First-principles data

When CO adsorbed on O-precovered Mo(110) with 10.7 O atoms per nm² (periodic surface cell of 1.12 square nanometres) is calculated with rev-vdW-DF2 (remark: the layer has a lower arrangement that the search missed), the shortest C–Mo bond length between adsorbate and surface is 2.04 Å and the d(C–O) in the adsorbate is 1.16 Å.

We ran rev-vdW-DF2 on CO adsorbate on the silicon-terminated (112) face of tetragonal-phase MoSi2 and found that its shortest C–Mo bond length between adsorbate and surface is 2.02 Å and its d(C–O) in the adsorbate is 1.16 Å.